DFT results

a free-standing (100) film of 6 cation layers cut from antipolar orthorhombic (Pbca) ZrO2 (indexed on a 10.1 × 5.3 × 5.1 Å cell, with 2 H2O taken up on each face per 27 Å² cell) was studied in HSE06 on r2SCAN+rVV10 geometries (remark: the same calculation in r2SCAN+rVV10 missed its lab check), where its E<sub>surf</sub> (mean of both faces, relative to the crystal and free H2O at 0 K) equals -0.04 J m⁻² and its integral adsorption energy per H<sub>2</sub>O, starting from the uncovered film (negative for exothermic uptake) equals -1.495 eV.
a free-standing (011) film of 12 cation layers cut from monoclinic (P21/c) HfO2 (bare) was studied in r2SCAN on r2SCAN+rVV10 geometries (remark: not checked against measurements), where its E<sub>surf</sub> (mean of both faces) equals 1.75 J m⁻², its energy measured from that of the bulk P21/c monoclinic structure equals 339.5 meV per cation and its vacuum-level difference ΔE<sub>vac</sub> between the two sides (absolute value) equals 0.00 eV.
Within LDA on r2SCAN+rVV10 geometries, a free-standing (211) film of 4 cation layers cut from antipolar orthorhombic (Pbca) Hf0.5Zr0.5O2 (indexed on a 10.0 × 5.2 × 5.1 Å cell, Hf and Zr in alternate planes, bare) (remark: not checked against measurements) is found to have an E<sub>surf</sub> (mean of both faces) of 1.49 J m⁻², an energy measured from that of the bulk P21/c monoclinic structure of 551.5 meV per cation, an energy of the parent bulk crystal relative to the bulk monoclinic (P21/c) phase of 26.8 meV per cation and a vacuum-level difference ΔE<sub>vac</sub> between the two sides (absolute value) of 0.02 eV.